Computed values

| Compound | Space group | System | Theory | Result |
|---|---|---|---|---|
| triclinic barium orthotellurate | #2 | (112) surface plane | DFT (r2SCAN) | surface energy σ 0.89 J/m^2 |
| triclinic cesium indium hafnium oxide CsInHf₇O₁₆ | #1 | - | DFT (r2SCAN) | density ρ 7.64 g/cm^3; energy relative to competing phases 45 meV/atom; atomization energy per atom 7.15 eV/atom |